DFT results

r²SCAN predicts that a free-standing 2.99 nm thick (100) film of Al (Fm-3m) (15 atomic layers, 300 K, current along [011]) (remark: not checked against measurements) has a ballistic electrical conductance per unit width with a rigid -0.2 eV shift of the Fermi level of 48.5 G₀/nm, a ballistic electrical conductance per unit width with a rigid -0.1 eV shift of the Fermi level of 48.3 G₀/nm, a ballistic electrical conductance per unit width with a rigid +0.1 eV shift of the Fermi level of 49.1 G₀/nm and a ballistic electrical conductance per unit width with a rigid +0.2 eV shift of the Fermi level of 49.8 G₀/nm.

PBEsol + non-self-consistent spin-orbit coupling on rescaled r2SCAN geometries gives a freestanding (10-10) thin film (t = 1.12 nm) of MoP (molybdenum phosphide) (P-6m2) (8-atomic-layer slab, asymmetrically terminated, topmost layer P, 300 K, J ∥ [1-210]) (remark: not checked against measurements) a ballistic electrical conductance per unit width with a rigid -0.2 eV shift of the Fermi level of 8.11 G₀/nm, a ballistic electrical conductance per unit width with a rigid -0.1 eV shift of the Fermi level of 7.95 G₀/nm, a ballistic electrical conductance per unit width with a rigid +0.1 eV shift of the Fermi level of 7.56 G₀/nm and a ballistic electrical conductance per unit width with a rigid +0.2 eV shift of the Fermi level of 7.07 G₀/nm.

PBEsol on rescaled r2SCAN geometries gives a freestanding (0001) thin film (t = 4.97 nm) of Os (osmium) (P6_3/mmc) (23-atomic-layer film with current flowing along [11-20] at 300 K) (remark: not checked against measurements) a ballistic electrical conductance per unit width with a rigid -0.2 eV shift of the Fermi level of 76.6 G₀/nm, a ballistic electrical conductance per unit width with a rigid -0.1 eV shift of the Fermi level of 76.5 G₀/nm, a ballistic electrical conductance per unit width with a rigid +0.1 eV shift of the Fermi level of 80.0 G₀/nm and a ballistic electrical conductance per unit width with a rigid +0.2 eV shift of the Fermi level of 79.9 G₀/nm.

r²SCAN predicts that a free-standing 1.11 nm thick (111) film of Ir (Fm-3m) (5 atomic layers, with 7.8 N atoms/nm² adsorbed in an ordered layer on the top face, 300 K, current along [10-1]) (remark: not checked against measurements; the adsorbed layer is unstable against desorbing as molecules) has a ballistic electrical conductance per unit width with a rigid -0.2 eV shift of the Fermi level of 20.1 G₀/nm, a ballistic electrical conductance per unit width with a rigid -0.1 eV shift of the Fermi level of 20.6 G₀/nm, a ballistic electrical conductance per unit width with a rigid +0.1 eV shift of the Fermi level of 19.7 G₀/nm and a ballistic electrical conductance per unit width with a rigid +0.2 eV shift of the Fermi level of 20.2 G₀/nm.

r²SCAN predicts that a free-standing 0.72 nm thick (110) film of Al3Sc (Pm-3m) (5 atomic layers, both faces Al-terminated, with 4.2 O atoms/nm² adsorbed in an ordered layer on the top face, 300 K, current along [1-10]) (remark: not checked against measurements) has a ballistic electrical conductance per unit width with a rigid -0.2 eV shift of the Fermi level of 3.16 G₀/nm, a ballistic electrical conductance per unit width with a rigid -0.1 eV shift of the Fermi level of 2.69 G₀/nm, a ballistic electrical conductance per unit width with a rigid +0.1 eV shift of the Fermi level of 2.89 G₀/nm and a ballistic electrical conductance per unit width with a rigid +0.2 eV shift of the Fermi level of 2.75 G₀/nm.

PBEsol on rescaled r2SCAN geometries gives a free-standing 0.2 nm thick (110) film of NiAl (Pm-3m) (1 atomic layer, 300 K, current along [001]) (remark: not checked against measurements) a ballistic electrical conductance per unit transverse length of 2.39 G₀/nm, a specific ballistic conductance Gb/A of 0.913 ×10¹⁵ S/m², a ballistic conductance per area normalized to the bulk value of 0.918 and a conductivity ratio σ/σ_bulk assuming equal, constant relaxation times of 0.497.

RPBE on rescaled r2SCAN geometries predicts that a freestanding (001) thin film (t = 1.14 nm) of TaP (tantalum phosphide) (I4_1md) (8-atomic-layer slab, asymmetrically terminated with tantalum on top, at 300 K, conduction along the high-conductance in-plane <100> axis) (remark: not checked against measurements; functionals differ widely on its moments) has a ballistic electrical conductance per unit transverse length of 7.11 G₀/nm, a specific ballistic conductance Gb/A of 0.480 ×10¹⁵ S/m², a ballistic conductance per area normalized to the bulk value of 9.52, a conductivity ratio σ/σ_bulk assuming equal, constant relaxation times of 6.26 and a percentage of ballistic conductance carried by majority-spin electrons of 56 %.

RPBE on rescaled r2SCAN geometries predicts that a freestanding (110) thin film (t = 0.45 nm) of Mo (molybdenum) (Im-3m) (2-atomic-layer film with current flowing along [001] at 300 K) (remark: not checked against measurements) has a ballistic electrical conductance per unit transverse length of 10.9 G₀/nm, a specific ballistic conductance Gb/A of 1.88 ×10¹⁵ S/m², a ballistic conductance per area normalized to the bulk value of 1.51 and a conductivity ratio σ/σ_bulk assuming equal, constant relaxation times of 1.20.

RPBE on rescaled r2SCAN geometries gives a freestanding (111) thin film (t = 0.24 nm) of Ag (silver) (Fm-3m) (1-atomic-layer slab, [1-21] transport direction, 300 K) (remark: not checked against measurements) a ballistic electrical conductance per unit transverse length of 2.83 G₀/nm, a specific ballistic conductance Gb/A of 0.902 ×10¹⁵ S/m², a ballistic conductance per area normalized to the bulk value of 1.09 and a conductivity ratio σ/σ_bulk assuming equal, constant relaxation times of 1.13.

PBEsol on rescaled r2SCAN geometries gives a freestanding (110) thin film (t = 3.98 nm) of Ta (tantalum) (Im-3m) (17-atomic-layer film with current flowing along [1-1-1] at 300 K) (remark: not checked against measurements) a ballistic electrical conductance per unit width with a rigid -0.2 eV shift of the Fermi level of 82.4 G₀/nm, a ballistic electrical conductance per unit width with a rigid -0.1 eV shift of the Fermi level of 78.1 G₀/nm, a ballistic electrical conductance per unit width with a rigid +0.1 eV shift of the Fermi level of 69.2 G₀/nm and a ballistic electrical conductance per unit width with a rigid +0.2 eV shift of the Fermi level of 66.4 G₀/nm.

PBEsol on rescaled r2SCAN geometries gives a freestanding (001) thin film (t = 1.18 nm) of NbAs (niobium arsenide) (I4_1md) (8 atomic planes, different top and bottom terminations (top: Nb), ordered array of 8.3 Cl adatoms per nm² on the upper surface, at 300 K, current flow in the poorer-conducting in-plane ⟨100⟩ direction) (remark: not checked against measurements) a ballistic electrical conductance per unit transverse length of 3.94 G₀/nm, a specific ballistic conductance Gb/A of 0.261 ×10¹⁵ S/m², a ballistic conductance per area normalized to the bulk value of 4.81, a conductivity ratio σ/σ_bulk assuming equal, constant relaxation times of 2.93 and a G_bal/G_bal,clean along the same crystal direction of 0.714.

PBEsol on rescaled r2SCAN geometries gives a freestanding (100) thin film (t = 0.77 nm) of NiSi (nickel monosilicide) (Pnma) (12 atomic layers thick, terminated on each side by Si 0.87 Å above the next Ni plane before relaxation, current in the [010] direction at 300 K) (remark: not checked against measurements) a ballistic electrical conductance per unit transverse length of 6.53 G₀/nm, a specific ballistic conductance Gb/A of 0.661 ×10¹⁵ S/m², a ballistic conductance per area normalized to the bulk value of 1.14 and a conductivity ratio σ/σ_bulk assuming equal, constant relaxation times of 0.757.

PBEsol + non-self-consistent spin-orbit coupling on rescaled r2SCAN geometries gives a freestanding (100) thin film (t = 0.48 nm) of W (tungsten) (Im-3m) (3-atomic-layer film with current flowing along [011] at 300 K) (remark: not checked against measurements; functionals differ widely on its moments; run without spin, though it may be magnetic) a ballistic electrical conductance per unit transverse length of 9.42 G₀/nm, a specific ballistic conductance Gb/A of 1.54 ×10¹⁵ S/m², a ballistic conductance per area normalized to the bulk value of 1.87 and a conductivity ratio σ/σ_bulk assuming equal, constant relaxation times of 0.835.

PBEsol on rescaled r2SCAN geometries predicts that a free-standing 0.23 nm thick (112) film of Al3Ti (I4/mmm) (D022 structure, 1 atomic layer, 300 K, current along [11-1]) (remark: not checked against measurements) has a ballistic electrical conductance per unit width with a rigid -0.2 eV shift of the Fermi level of 3.43 G₀/nm, a ballistic electrical conductance per unit width with a rigid -0.1 eV shift of the Fermi level of 2.94 G₀/nm, a ballistic electrical conductance per unit width with a rigid +0.1 eV shift of the Fermi level of 2.96 G₀/nm and a ballistic electrical conductance per unit width with a rigid +0.2 eV shift of the Fermi level of 3.12 G₀/nm.

PBEsol on rescaled r2SCAN geometries predicts that a freestanding (110) thin film (t = 0.71 nm) of CuAl2 (copper dialuminide) (I4/mcm) (7 atomic layers thick, terminated on each side by Al 0.77 Å above the next Cu plane before relaxation, current in the [1-1-1] direction at 300 K) (remark: not checked against measurements) has a ballistic electrical conductance per unit transverse length of 10.0 G₀/nm, a specific ballistic conductance Gb/A of 1.10 ×10¹⁵ S/m², a ballistic conductance per area normalized to the bulk value of 1.12 and a conductivity ratio σ/σ_bulk assuming equal, constant relaxation times of 1.02.

PBEsol predicts that a freestanding (110) thin film (t = 1.2 nm) of CoAl (cobalt aluminide) (Pm-3m) (slab of 6 atomic layers, ordered Cl adlayer (8.9 atoms/nm²) on the top surface, 300 K, transport along [1-10]) (remark: not checked against measurements; the adsorbed atoms are so close that they probably repel and overlap) has a ballistic electrical conductance per unit width with a rigid -0.2 eV shift of the Fermi level of 6.43 G₀/nm, a ballistic electrical conductance per unit width with a rigid -0.1 eV shift of the Fermi level of 5.38 G₀/nm, a ballistic electrical conductance per unit width with a rigid +0.1 eV shift of the Fermi level of 4.97 G₀/nm and a ballistic electrical conductance per unit width with a rigid +0.2 eV shift of the Fermi level of 5.27 G₀/nm.

RPBE on rescaled r2SCAN geometries predicts that a freestanding (100) thin film (t = 0.38 nm) of Rh (rhodium) (Fm-3m) (2-atomic-layer film with current flowing along [001] at 300 K) (remark: not checked against measurements; functionals differ widely on its moments) has a ballistic electrical conductance per unit width with a rigid -0.2 eV shift of the Fermi level of 12.2 G₀/nm, a ballistic electrical conductance per unit width with a rigid -0.1 eV shift of the Fermi level of 11.9 G₀/nm, a ballistic electrical conductance per unit width with a rigid +0.1 eV shift of the Fermi level of 10.3 G₀/nm and a ballistic electrical conductance per unit width with a rigid +0.2 eV shift of the Fermi level of 9.79 G₀/nm.

RPBE on rescaled r2SCAN geometries predicts that a freestanding (100) thin film (t = 0.21 nm) of TiN (titanium nitride) (Fm-3m) (1-atomic-layer slab, [011] transport direction, 300 K) (remark: not checked against measurements) has a ballistic electrical conductance per unit transverse length of 2.90 G₀/nm, a specific ballistic conductance Gb/A of 1.05 ×10¹⁵ S/m², a ballistic conductance per area normalized to the bulk value of 0.855, a conductivity ratio σ/σ_bulk assuming equal, constant relaxation times of 0.500 and a percentage of ballistic conductance carried by majority-spin electrons of 85 %.

r²SCAN predicts that a freestanding (10-10) thin film (t = 0.7 nm) of Ru (ruthenium) (P6_3/mmc) ([0001] transport at 300 K, ordered fluorine adlayer of 8.7 atoms per nm² on top of a slab of 6 atomic layers, each face cut at a plane of ruthenium 0.78 Å above the next plane) (remark: not checked against measurements; magnetic here, unlike the bulk, perhaps spuriously; functionals differ widely on its moments) has a ballistic electrical conductance per unit width with a rigid -0.2 eV shift of the Fermi level of 8.94 G₀/nm, a ballistic electrical conductance per unit width with a rigid -0.1 eV shift of the Fermi level of 8.38 G₀/nm, a ballistic electrical conductance per unit width with a rigid +0.1 eV shift of the Fermi level of 7.64 G₀/nm and a ballistic electrical conductance per unit width with a rigid +0.2 eV shift of the Fermi level of 7.13 G₀/nm.

PBEsol on rescaled r2SCAN geometries gives a freestanding (110) thin film (t = 0.68 nm) of WSi2 (tungsten disilicide) (I4/mmm) (slab of 3 atomic layers, ordered H adlayer (5.6 atoms/nm²) on the top surface, 300 K, transport along [1-10]) (remark: not checked against measurements) a ballistic electrical conductance per unit transverse length of 3.93 G₀/nm, a specific ballistic conductance Gb/A of 0.447 ×10¹⁵ S/m², a ballistic conductance per area normalized to the bulk value of 3.25, a conductivity ratio σ/σ_bulk assuming equal, constant relaxation times of 1.17 and a G_bal/G_bal,clean along the same crystal direction of 0.536.

PBEsol on rescaled r2SCAN geometries predicts that a freestanding (110) thin film (t = 1.9 nm) of RuAl (ruthenium aluminide) (Pm-3m) (slab of 9 atomic layers, ordered N adlayer (7.9 atoms/nm²) on the top surface, 300 K, transport along [001]) (remark: not checked against measurements) has a ballistic electrical conductance per unit width with a rigid -0.2 eV shift of the Fermi level of 26.7 G₀/nm, a ballistic electrical conductance per unit width with a rigid -0.1 eV shift of the Fermi level of 27.4 G₀/nm, a ballistic electrical conductance per unit width with a rigid +0.1 eV shift of the Fermi level of 23.1 G₀/nm and a ballistic electrical conductance per unit width with a rigid +0.2 eV shift of the Fermi level of 20.4 G₀/nm.

PBEsol on rescaled r2SCAN geometries gives a freestanding (111) thin film (t = 0.31 nm) of CoSi2 (cobalt disilicide) (Fm-3m) (3 atomic layers thick, terminated on each side by Si 0.77 Å above the next Co plane before relaxation, current in the [10-1] direction at 300 K) (remark: not checked against measurements) a ballistic electrical conductance per unit width with a rigid -0.2 eV shift of the Fermi level of 4.94 G₀/nm, a ballistic electrical conductance per unit width with a rigid -0.1 eV shift of the Fermi level of 4.64 G₀/nm, a ballistic electrical conductance per unit width with a rigid +0.1 eV shift of the Fermi level of 4.08 G₀/nm and a ballistic electrical conductance per unit width with a rigid +0.2 eV shift of the Fermi level of 3.86 G₀/nm.

PBEsol + non-self-consistent spin-orbit coupling on rescaled r2SCAN geometries gives a free-standing 0.44 nm thick (100) film of RuSi (Pm-3m) (3 atomic layers, both faces Si-terminated, 300 K, current along [011]) (remark: not checked against measurements) a ballistic electrical conductance per unit transverse length of 5.00 G₀/nm, a specific ballistic conductance Gb/A of 0.887 ×10¹⁵ S/m², a ballistic conductance per area normalized to the bulk value of 2.06 and a conductivity ratio σ/σ_bulk assuming equal, constant relaxation times of 1.27.

r²SCAN predicts that a freestanding (110) thin film (t = 1.05 nm) of RhAl (rhodium aluminide) (Pm-3m) (slab of 5 atomic layers, ordered O adlayer (8 atoms/nm²) on the top surface, 300 K, transport along [001]) (remark: not checked against measurements) has a ballistic electrical conductance per unit transverse length of 8.31 G₀/nm, a specific ballistic conductance Gb/A of 0.612 ×10¹⁵ S/m², a ballistic conductance per area normalized to the bulk value of 1.30, a conductivity ratio σ/σ_bulk assuming equal, constant relaxation times of 0.921 and a G_bal/G_bal,clean along the same crystal direction of 0.921.